Calculated properties

- Al13Co4 in Pnnm: DFT-PBEsol heat of formation -0.40 eV per atom
- Cu5Sn in R32: PET-OMAD-S (machine-learned potential) heat of formation 0.01 eV per atom
- Rb2LiIrH6 in P-3m1: hybrid DFT (HSE06) heat of formation -0.51 eV per atom
- HfZr3Pt4Pd8 in I4/mmm: PET-OMAD-S (machine-learned potential) heat of formation -0.95 eV per atom
- As2FeRhSr in I-4m2: r2SCAN+rVV10 (remark: doubtful: it includes the strain energy of another functional's geometry) heat of formation -0.65 eV per atom
- Pt3S2Se8Ta2 in C2/m, 2D sheet, 1-layer: rVV10 heat of formation -0.38 eV per atom
- BaPtGaSn2 in I4mm: vdW-DF (remark: doubtful: it includes the strain energy of another functional's geometry) heat of formation -0.64 eV per atom
- scheelite lutetium orthovanadate: r2SCAN+rVV10 (remark: doubtful: it includes the strain energy of another functional's geometry) heat of formation -3.32 eV per atom
- Sb3Sc3TeY in Amm2: DFT-PBEsol heat of formation -1.10 eV per atom
- F6RaSn in R-3: PET-MAD-S 1.6+D3(BJ) (machine-learned potential) heat of formation -3.44 eV per atom
- Zr3Ga3Al in C2/m: MS-B86bl (remark: doubtful: it includes the strain energy of another functional's geometry) heat of formation -0.66 eV per atom
- Ba2HfO4 in I4/mmm: DFT (r2SCAN) heat of formation -3.42 eV per atom
- S3SeZr8 in Imm2: DFT (r2SCAN) heat of formation -1.19 eV per atom
- BiFeSc4 in C2/c: SevenNet-l3i5 (machine-learned potential) heat of formation -0.41 eV per atom
- Ag2Co8Nb5Ti in P2/m: PET-OMat-S (machine-learned potential) heat of formation -0.04 eV per atom
- Mo4NiTa5 in P4/mmm: vdW-DF2 (remark: doubtful: it includes the strain energy of another functional's geometry) heat of formation -0.12 eV per atom